monoclinic Ba<sub>3</sub>Sr<sub>2</sub>N<sub>2</sub>S<sub>2</sub> (Cm, no. 8) / r2SCAN / ΔH<sub>f</sub> -1.35 eV atom⁻¹
orthorhombic HfZrSi<sub>2</sub> (Amm2, no. 38) / PET-OMAD-S (machine-learned potential) / ΔH<sub>f</sub> -0.96 eV atom⁻¹
tetragonal CaCo<sub>2</sub>SiSb (I4mm, no. 107) / r2SCAN / ΔH<sub>f</sub> -0.41 eV atom⁻¹
hexagonal Mg<sub>2</sub>TiZn<sub>6</sub> (P6/mmm, no. 191) / r²SCAN+D3(BJ)-ATM / ΔH<sub>f</sub> -0.14 eV atom⁻¹
tetragonal CdAg<sub>2</sub>TiS<sub>4</sub> (I-4, no. 82) / HSE06 / ΔH<sub>f</sub> -0.78 eV atom⁻¹
cubic HfRh<sub>2</sub>Zn (Fm-3m, no. 225) / HSE06 / ΔH<sub>f</sub> -1.06 eV atom⁻¹
Na2AgAuF4 (Pm) / PET-MAD-S 1.6 (machine-learned potential) / ΔH<sub>f</sub> -1.92 eV atom⁻¹
CsPbSb (R3m) / PET-OMat-S (machine-learned potential) / ΔH<sub>f</sub> -0.30 eV atom⁻¹
Ca3ZnAl3Ge2 (P-62m) / AM05 / ΔH<sub>f</sub> -0.45 eV atom⁻¹
monoclinic Li<sub>2</sub>SiS<sub>3</sub> (Cc, no. 9) / LDA (remark: doubtful: it includes the strain energy of another functional's geometry) / ΔH<sub>f</sub> -1.16 eV atom⁻¹
TiVSn2O8 (Immm) / HSE06 (remark: doubtful: it includes the strain energy of another functional's geometry) / ΔH<sub>f</sub> -2.30 eV atom⁻¹
orthorhombic Al<sub>2</sub>PAs (Pmc2<sub>1</sub>, no. 26) / LDA (remark: doubtful: it includes the strain energy of another functional's geometry) / ΔH<sub>f</sub> -0.53 eV atom⁻¹
ZrSiNbN3 (P3m1) / RPA@r²SCAN / ΔH<sub>f</sub> -0.91 eV atom⁻¹
hexagonal CaCuSi<sub>2</sub> (P6<sub>3</sub>/mmc, no. 194) / AM05 / ΔH<sub>f</sub> -0.30 eV atom⁻¹
Zr2CO (R-3m) / PBEsol / ΔH<sub>f</sub> -1.90 eV atom⁻¹
monoclinic Sc<sub>4</sub>Ga<sub>3</sub>Si<sub>5</sub> (Cm, no. 8) / r²SCAN+D3(BJ) / ΔH<sub>f</sub> -0.50 eV atom⁻¹